DFT results

Crystal  Case  Method  Maximum harmonic frequency ω_max [cm-1]
monocation [Cr(NO3)2(H2O)4]⁺ in water solution  octahedral, quartet, ligand bound by 2 O; ligand, in any protonation state: nitrate  B3LYP-D4/C-PCM with no outer waters  3785
[Ge(C2H3NO2)(OH)4]2- in aqueous media  octahedral, singlet, ligand bound by 1 O on N and 1 carbonyl O; ligand, in any protonation state: acetohydroxamate  B3LYP-D4/C-PCM with no outer waters  3819
[Rh(C2H8N2)(H2O)4]³⁺ dissolved in water  octahedral, singlet, ligand bound by 2 amine N; ligand, in any protonation state: ethylenediamine  B3LYP-D4/C-PCM with no outer waters  3780
[Ce(C2O4)2(OH)(H2O)2]2- in aqueous media  distorted capped trigonal prismatic, doublet, ligand bound by 4 carboxyl O; ligand, in any protonation state: oxalate  B3LYP-D4/C-PCM with no outer waters  3836
[TiCl(OH)4]2- in aqueous media  TBPY-5, S = 1/2  B3LYP-D4/C-PCM with no outer waters  3791
aqueous [Ge(C2H4NO2)2(OH)4]²⁻  octahedral, singlet, ligand bound by 2 amine N; ligand, in any protonation state: glycinate  B3LYP-D4/C-PCM with no outer waters  3818
[Ge(C4H3O5)(OH)3]2- in aqueous media  trigonal bipyramidal, singlet, ligand bound by 1 alcohol O and 1 carboxyl O; ligand, in any protonation state: L-malate  B3LYP-D4/C-PCM with no outer waters  3808
monocation [Co(C7H5O2)(H2O)5]⁺ in water solution  octahedral, quartet, ligand bound by 1 carboxyl O; ligand, in any protonation state: benzoate  B3LYP-D4/C-PCM with no outer waters  3828
[Zr(C4H5NO4)(OH)2(H2O)2] in water  distorted pentagonal bipyramidal, singlet, ligand bound by 1 amine N and 2 carboxyl O; ligand, in any protonation state: L-aspartate  B3LYP-D4/C-PCM with no outer waters  3831
[Rh(C6H5N3)(H2O)5]³⁺ dissolved in water  octahedral, singlet, ligand bound by 1 ring N, protonated at ring N; ligand, in any protonation state: benzotriazole  B3LYP-D4/C-PCM with no outer waters  3766
[Pb(C5H7O2)(OH)] in water  distorted trigonal pyramidal, singlet, ligand bound by 2 carbonyl O; ligand, in any protonation state: acetylacetonate  B3LYP-D4/C-PCM with no outer waters  3782
[Y(C3H2O4)(OH)(H2O)4] in water  pentagonal bipyramidal, singlet, ligand bound by 2 carboxyl O; ligand, in any protonation state: malonate  B3LYP-D4/C-PCM with no outer waters  3897
[Sn(C2H4NO2)(OH)(H2O)] in water  distorted seesaw, singlet, ligand bound by 1 amine N and 1 carboxyl O; ligand, in any protonation state: glycinate  B3LYP-D4/C-PCM with no outer waters  3836
[Co(C4H5NO4)(H2O)3] in water  octahedral, quartet, ligand bound by 1 amine N and 2 carboxyl O; ligand, in any protonation state: L-aspartate  B3LYP-D4/C-PCM with no outer waters  3833
aqueous [Ge(C6H5O3)(OH)4]⁻ ion  octahedral, singlet, ligand bound by 1 carbonyl O and 1 phenolic O; ligand, in any protonation state: maltolate  B3LYP-D4/C-PCM with no outer waters  3817
aqueous [As(C2H4NO2)(OH)3]⁻ ion  seesaw, singlet, ligand bound by 1 amine N; ligand, in any protonation state: glycinate  B3LYP-D4/C-PCM with no outer waters  3778
monocation [Ti(C4H5O6)(OH)2(H2O)2]⁺ in water solution  distorted octahedral, singlet, ligand bound by 1 alcohol O and 1 alcohol OH, protonated at carboxyl O ×2 and coordinated alcohol O; ligand, in any protonation state: L-tartrate  B3LYP-D4/C-PCM with no outer waters  3812
aqueous [TeO2(C2H4NO2)2(OH)]⁻  distorted octahedral, singlet, ligand bound by 2 amine N and 1 carboxyl O; ligand, in any protonation state: glycinate  B3LYP-D4/C-PCM with no outer waters  3733
aqueous [ScF3(OH)(H2O)2]⁻ ion  distorted octahedral, S = 0  B3LYP-D4/C-PCM with no outer waters  3842
aqueous [Mn(C2O4)(OH)(H2O)3]⁻ ion  octahedral, sextet, ligand bound by 2 carboxyl O; ligand, in any protonation state: oxalate  B3LYP-D4/C-PCM with no outer waters  3837
[Ti(NH2OH)(H2O)5]³⁺ dissolved in water  octahedral, doublet, ligand bound by 1 O on N, protonated at amine N; ligand, in any protonation state: hydroxylamine  B3LYP-D4/C-PCM with no outer waters  3814